Calculated properties

* rhombohedral ordered Mg0.4Zn0.6O (space group R3m, No. 160): mBJ calculated band-gap energy 3.14 eV [experiment: Mg0.4Zn0.6O (alloy, wurtzite, P63mc): optical gap = 4.35 eV (film, 298 K, approximate, excitonic absorption edge, barrier layers, optical transmittance)]
* rhombohedral ZnAlAsSe (space group R3m, No. 160), -1.5% biaxial strain in (0001), no Poisson relaxation: GW (G₀W₀@r²SCAN) calculated band-gap energy 2.80 eV
* ScSe (space group F-43m): hybrid DFT (HSE06) calculated band-gap energy 0.00 eV
* trigonal SrCa2O3 (space group P-3m1, No. 164), at 12 GPa: DFT (r2SCAN) calculated band-gap energy 3.87 eV
* ZrSi2C3 (space group Imm2), +3% uniaxial strain along [010]: hybrid DFT (HSE06) calculated band-gap energy 1.01 eV
* tetragonal WNi2Al (space group P4/mmm, No. 123): r²SCAN-L calculated band-gap energy 0.00 eV
* monoclinic Ba2La4S5O3 (space group Cm, No. 8): ωB97X calculated band-gap energy 7.92 eV
* cubic Al4N3P (space group P-43m, No. 215): hybrid DFT (HSE06) calculated band-gap energy 0.61 eV
* monoclinic ordered Mg0.25Cd0.5Zn0.25Se (space group Pm, No. 6), at 1 GPa: DFT-PBEsol calculated band-gap energy 1.06 eV
* trigonal Sc3Sb2Te (space group P-3m1, No. 164): hybrid DFT (HSE06) calculated band-gap energy 0.00 eV
* orthorhombic Ca2PdO4 (space group Cmmm, No. 65): CAM-B3LYP calculated band-gap energy 6.00 eV
* tetragonal TaRh2Ga (space group I4/mmm, No. 139): hybrid DFT (HSE06) calculated band-gap energy 0.00 eV
* monoclinic ordered HfSnSe2.5S1.5 (space group Cm, No. 8): HSE06+D3(BJ) calculated band-gap energy 1.27 eV
* trigonal MgCdZn4Te6 (space group P3m1, No. 156): HSEsol calculated band-gap energy 1.76 eV
* tetragonal Ir2CoGa (space group P4/mmm, No. 123): OFR2 (remark: not the ground state) calculated band-gap energy 0.00 eV
* tetragonal ordered Si0.1Ge0.9 (space group I-4m2, No. 119): HISS calculated band-gap energy 1.17 eV